According to r²SCAN, the bcc W Σ11 (113)[1-10] symmetric tilt grain boundary containing Cl (areal solute density 1/1.00 nm⁻²) (remark: not checked against measurements) has a solute segregation energy at the as-cleaved fracture surface, no redistribution to more stable sites, relative to a substitutional site in bulk W (negative means attraction to the surface) of -7.93 eV.